When SrRh$_2$Ge$_2$ (I4/mmm) is calculated with DFT (r2SCAN), the ρ is 7.63 g cm⁻³, the decomposition energy (negative if stable) is -110 meV atom⁻¹, the atomization energy per atom is 4.93 eV/atom and the DOS at the Fermi level is 0.26 per eV per atom.
We ran DFT (r2SCAN) on tetragonal Mo$_2$B and found that its ρ is 9.24 g cm⁻³, its decomposition energy (negative if stable) is 24 meV atom⁻¹, its atomization energy per atom is 6.14 eV/atom and its DOS at the Fermi level is 0.66 per eV per atom. Experimentally, it has a density of 9.26 g/cm³ (tetragonal).
We ran DFT (r2SCAN) on Mg$_2$CdS$_3$ (Cmc2$_1$) and found that its ρ is 3.03 g cm⁻³, its decomposition energy (negative if stable) is 15 meV atom⁻¹ and its atomization energy per atom is 3.60 eV/atom.
We ran DFT (r2SCAN) on CdBiSb (P1) and found that its ρ is 7.86 g cm⁻³, its decomposition energy (negative if stable) is 121 meV atom⁻¹, its atomization energy per atom is 1.92 eV/atom and its DOS at the Fermi level is 0.24 per eV per atom.
When Mg$_3$Hg$_2$Se$_5$ (I$\bar{4}$m2) is calculated with r2SCAN+rVV10, the ρ is 5.31 g cm⁻³, the decomposition energy (negative if stable) is 29 meV atom⁻¹ and the atomization energy per atom is 2.99 eV/atom.
We ran r2SCAN+rVV10 on Li$_3$MgAl$_2$ (I4$_1$/amd) and found that its ρ is 1.59 g cm⁻³, its decomposition energy (negative if stable) is 10 meV atom⁻¹, its atomization energy per atom is 2.51 eV/atom and its DOS at the Fermi level is 0.19 per eV per atom.
When K7Au3O2 (I4/mmm) is calculated with DFT (r2SCAN), the ρ is 4.08 g cm⁻³, the decomposition energy (negative if stable) is 20 meV atom⁻¹ and the atomization energy per atom is 2.56 eV/atom.
We ran DFT (r2SCAN) on V$_{12}$CuGe$_3$ (Pmmm) and found that its ρ is 6.97 g cm⁻³, its decomposition energy (negative if stable) is 22 meV atom⁻¹, its atomization energy per atom is 4.75 eV/atom and its DOS at the Fermi level is 1.07 per eV per atom.
When Sc$_2$ZnN (Cmcm) is calculated with DFT (r2SCAN), the ρ is 4.67 g cm⁻³, the decomposition energy (negative if stable) is 56 meV atom⁻¹, the atomization energy per atom is 4.82 eV/atom and the DOS at the Fermi level is 0.44 per eV per atom.
When Na$_2$HfCl$_6$ (R$\bar{3}$) is calculated with r2SCAN+rVV10, the ρ is 3.19 g cm⁻³, the decomposition energy (negative if stable) is 8 meV atom⁻¹ and the atomization energy per atom is 4.06 eV/atom.
When Zn$_6$GeSi$_2$Se$_{12}$ (I$\bar{4}$2m) is calculated with DFT (r2SCAN), the ρ is 4.80 g cm⁻³, the decomposition energy (negative if stable) is 12 meV atom⁻¹ and the atomization energy per atom is 3.16 eV/atom.
We ran DFT (r2SCAN) on MnNi6As (P4/mmm) and found that its ρ is 8.92 g cm⁻³, its decomposition energy (negative if stable) is 32 meV atom⁻¹, its atomization energy per atom is 4.42 eV/atom and its DOS at the Fermi level is 0.55 per eV per atom.
We ran DFT (r2SCAN) on ScAsO$_3$ (R3c) and found that its ρ is 4.47 g cm⁻³, its decomposition energy (negative if stable) is 251 meV atom⁻¹ and its atomization energy per atom is 5.39 eV/atom.
We ran DFT (r2SCAN) on ScCd$_2$ (Cmcm) and found that its ρ is 6.92 g cm⁻³, its decomposition energy (negative if stable) is 142 meV atom⁻¹, its atomization energy per atom is 2.19 eV/atom and its DOS at the Fermi level is 0.35 per eV per atom.
When TiAl3-type TaNi$_3$ is calculated with r2SCAN+rVV10, the ρ is 12.46 g cm⁻³, the decomposition energy (negative if stable) is -74 meV atom⁻¹, the atomization energy per atom is 6.11 eV/atom and the DOS at the Fermi level is 0.36 per eV per atom.
We ran DFT (r2SCAN) on Ca$_3$Zn$_2$Ga$_3$ (Cmcm) and found that its ρ is 4.33 g cm⁻³, its decomposition energy (negative if stable) is 22 meV atom⁻¹, its atomization energy per atom is 2.69 eV/atom and its DOS at the Fermi level is 0.54 per eV per atom.
We ran DFT (r2SCAN) on SmNiSi$_3$ (Cmmm) and found that its ρ is 5.82 g cm⁻³, its decomposition energy (negative if stable) is -2 meV atom⁻¹ and its DOS at the Fermi level is 0.24 per eV per atom.
We ran DFT (r2SCAN) on rock-salt CaO (Fm-3m) (no spin) and found that its ρ is 3.38 g cm⁻³ and its atomization energy per atom is 5.68 eV/atom. Experiment gives CaO (Fm-3m) a density of 3.32 g/cm³ (293 K, approximate) and a cohesive energy of 1062.1 kJ/mol (atomization enthalpy from thermochemical formation enthalpies).
We ran r2SCAN+D4 on (HNO$_3$)(XeF$_2$) (Pnma) and found that its ρ is 3.33 g cm⁻³ and its decomposition energy (negative if stable) is 142 meV atom⁻¹.
We ran DFT (r2SCAN) on La$_5$Tl$_2$Bi$_2$ (Cmce) and found that its ρ is 8.08 g cm⁻³, its decomposition energy (negative if stable) is -5 meV atom⁻¹, its atomization energy per atom is 4.02 eV/atom and its DOS at the Fermi level is 0.65 per eV per atom.
When K$_2$SiP$_2$ (Ibam) is calculated with r2SCAN+rVV10, the ρ is 2.10 g cm⁻³, the decomposition energy (negative if stable) is -104 meV atom⁻¹ and the atomization energy per atom is 3.36 eV/atom.
We ran DFT (PBEsol) on ThOs2Ge2 (I4/mmm) and found that its ρ is 13.97 g cm⁻³, its decomposition energy (negative if stable) is 39 meV atom⁻¹ and its DOS at the Fermi level is 0.60 per eV per atom.
We ran DFT (r2SCAN) on KCdAs (P6$_3$/mmc) and found that its ρ is 4.22 g cm⁻³, its decomposition energy (negative if stable) is 18 meV atom⁻¹ and its atomization energy per atom is 2.14 eV/atom.
We ran DFT (r2SCAN) on cubic HfB (no spin) and found that its ρ is 11.18 g cm⁻³, its atomization energy per atom is 6.78 eV/atom and its DOS at the Fermi level is 0.512 per eV per atom. Measurements on HfB (cubic, Fm-3m) find a density of 12.8 g/cm³ (theoretical density).